According to r2SCAN meta-GGA, MnCo2Cu2Be2Ga in P4/mmm has a ρ_calc of 7.52 g/cm^3, a decomposition energy (negative if stable) of 70 meV/atom, a cohesive energy of the solid of 4.00 eV/atom and a Fermi-level density of states of 0.25 per eV per atom.

According to r2SCAN+rVV10, SnZrMgO₄ in P2₁/c has a ρ_calc of 5.24 g/cm^3, a decomposition energy (negative if stable) of 90 meV/atom and a cohesive energy of the solid of 6.06 eV/atom.

According to HSE06 hybrid DFT, Sc₄MgPbK₆S₁₂ in P2/m has a ρ_calc of 3.05 g/cm^3.

According to r2SCAN meta-GGA, TcNdAsO in P4/nmm has a ρ_calc of 7.75 g/cm^3, a decomposition energy (negative if stable) of -15 meV/atom and a Fermi-level density of states of 0.30 per eV per atom.

At the r2SCAN+rVV10 level, SnHg₂Cu₂O₅ in P1 shows a ρ_calc of 9.23 g/cm^3, a decomposition energy (negative if stable) of 52 meV/atom, a cohesive energy of the solid of 3.69 eV/atom and a Fermi-level density of states of 0.04 per eV per atom.

At the r2SCAN meta-GGA level, Y2NF3 in P42/mcm shows a ρ_calc of 4.92 g/cm^3, a decomposition energy (negative if stable) of 72 meV/atom and a cohesive energy of the solid of 6.18 eV/atom.

According to r2SCAN meta-GGA, L12 Ni3Pd in Pm-3m has a ρ_calc of 9.99 g/cm^3, a decomposition energy (negative if stable) of 44 meV/atom, a cohesive energy of the solid of 4.48 eV/atom and a Fermi-level density of states of 1.24 per eV per atom.

According to r2SCAN meta-GGA, Cr₃Pt₃Te₄ in Cmmm has a ρ_calc of 8.82 g/cm^3, a decomposition energy (negative if stable) of 540 meV/atom, a cohesive energy of the solid of 3.57 eV/atom and a Fermi-level density of states of 0.51 per eV per atom.

According to r2SCAN meta-GGA, SnZnCuCrVMg in Cmcm has a ρ_calc of 6.27 g/cm^3, a decomposition energy (negative if stable) of 103 meV/atom, a cohesive energy of the solid of 3.14 eV/atom and a Fermi-level density of states of 0.48 per eV per atom.

According to r2SCAN meta-GGA, PtGa2 in P-62m has a ρ_calc of 11.50 g/cm^3, a decomposition energy (negative if stable) of 172 meV/atom, a cohesive energy of the solid of 4.24 eV/atom and a Fermi-level density of states of 0.37 per eV per atom.

According to r2SCAN+U, VPtO₂ in Cmc2₁ has a ρ_calc of 9.85 g/cm^3, a decomposition energy (negative if stable) of 76 meV/atom and a Fermi-level density of states of 0.48 per eV per atom.

At the r2SCAN meta-GGA level, NaTcO₅As in C2/c shows a ρ_calc of 4.67 g/cm^3, a decomposition energy (negative if stable) of -21 meV/atom and a cohesive energy of the solid of 4.72 eV/atom.

At the r2SCAN meta-GGA level, ZnRhYSi in Pnnm shows a ρ_calc of 6.72 g/cm^3, a decomposition energy (negative if stable) of 127 meV/atom, a cohesive energy of the solid of 4.71 eV/atom and a Fermi-level density of states of 0.50 per eV per atom.

At the r2SCAN meta-GGA level, Al₃CoO₆ in R32 shows a ρ_calc of 4.61 g/cm^3, a decomposition energy (negative if stable) of 18 meV/atom and a cohesive energy of the solid of 6.05 eV/atom.

According to r2SCAN meta-GGA, Ca2InGaON2 in Pnma has a ρ_calc of 5.02 g/cm^3 and a cohesive energy of the solid of 4.41 eV/atom.

At the r2SCAN+rVV10 level, HfTiSe3 in R-3 shows a ρ_calc of 7.15 g/cm^3, a decomposition energy (negative if stable) of 17 meV/atom, a cohesive energy of the solid of 5.38 eV/atom and a Fermi-level density of states of 0.31 per eV per atom.

According to r2SCAN+rVV10, TiHf₂O₃ in P-62m has a ρ_calc of 10.66 g/cm^3, a decomposition energy (negative if stable) of 128 meV/atom, a cohesive energy of the solid of 7.29 eV/atom and a Fermi-level density of states of 0.03 per eV per atom.

According to r2SCAN meta-GGA, Ru2IrO5 in C2/m has a ρ_calc of 8.95 g/cm^3, a decomposition energy (negative if stable) of 87 meV/atom, a cohesive energy of the solid of 5.23 eV/atom and a Fermi-level density of states of 0.47 per eV per atom.

According to r2SCAN meta-GGA, ZnVC in P3m1 has a ρ_calc of 6.30 g/cm^3, a decomposition energy (negative if stable) of 325 meV/atom, a cohesive energy of the solid of 4.67 eV/atom and a Fermi-level density of states of 0.27 per eV per atom.

At the r2SCAN+rVV10 level, Pb₂F₃ in Im-3m shows a ρ_calc of 8.32 g/cm^3, a decomposition energy (negative if stable) of 206 meV/atom, a cohesive energy of the solid of 3.90 eV/atom and a Fermi-level density of states of 0.19 per eV per atom.

At the r2SCAN+rVV10 level, Bi2ZrSnS6 in P21/m shows a ρ_calc of 5.37 g/cm^3, a decomposition energy (negative if stable) of 39 meV/atom and a cohesive energy of the solid of 4.14 eV/atom.

At the r2SCAN meta-GGA level, NbMn4Rh3 in P-6m2 shows a ρ_calc of 8.91 g/cm^3, a decomposition energy (negative if stable) of 142 meV/atom, a cohesive energy of the solid of 4.72 eV/atom and a Fermi-level density of states of 0.46 per eV per atom.

According to r2SCAN meta-GGA, AlWNi₂ in P-1 has a ρ_calc of 10.87 g/cm^3, a decomposition energy (negative if stable) of 67 meV/atom, a cohesive energy of the solid of 5.53 eV/atom and a Fermi-level density of states of 0.38 per eV per atom.

At the r2SCAN+rVV10 level, Ga2V3S6 in P-3 (no spin) shows a ρ_calc of 4.46 g/cm^3, a cohesive energy of the solid of 4.30 eV/atom and a Fermi-level density of states of 0.811 per eV per atom.

According to r2SCAN meta-GGA, In₄LaBa in Pmma has a ρ_calc of 6.63 g/cm^3, a decomposition energy (negative if stable) of 47 meV/atom, a cohesive energy of the solid of 3.21 eV/atom and a Fermi-level density of states of 0.65 per eV per atom.

At the r2SCAN meta-GGA level, Ta₂ON₂ in P-4m2 shows a ρ_calc of 13.27 g/cm^3, a decomposition energy (negative if stable) of 117 meV/atom, a cohesive energy of the solid of 7.40 eV/atom and a Fermi-level density of states of 0.16 per eV per atom.

At the r2SCAN meta-GGA level, Ga2Ge7 in R-3m shows a ρ_calc of 5.30 g/cm^3, a decomposition energy (negative if stable) of 18 meV/atom, a cohesive energy of the solid of 3.63 eV/atom and a Fermi-level density of states of 0.06 per eV per atom.

At the r2SCAN+rVV10 level, Nb2SeS2 in C2221 shows a ρ_calc of 5.72 g/cm^3 and a decomposition energy (negative if stable) of 4 meV/atom.

At the r2SCAN meta-GGA level, TaB₆ in R-3m shows a ρ_calc of 7.08 g/cm^3, a decomposition energy (negative if stable) of 76 meV/atom, a cohesive energy of the solid of 6.71 eV/atom and a Fermi-level density of states of 0.08 per eV per atom.

According to r2SCAN+rVV10, PdC in P3 has a ρ_calc of 8.23 g/cm^3, a decomposition energy (negative if stable) of 68 meV/atom, a cohesive energy of the solid of 6.01 eV/atom and a Fermi-level density of states of 0.59 per eV per atom.

According to r2SCAN meta-GGA, Cu4MgO3 in P2/c has a ρ_calc of 5.66 g/cm^3, a decomposition energy (negative if stable) of 62 meV/atom and a cohesive energy of the solid of 4.29 eV/atom.

At the r2SCAN+rVV10 level, MnAg₂Se₃S in Pmn2₁ shows a ρ_calc of 5.64 g/cm^3, a decomposition energy (negative if stable) of 82 meV/atom, a cohesive energy of the solid of 3.30 eV/atom and a Fermi-level density of states of 0.43 per eV per atom.